Ga4Ge4Te3S (space group Pm)
functional: DFT-LDA
energy of mixing from GaGeTe and GaGeS in the R-3m structure: 8.107 meV/atom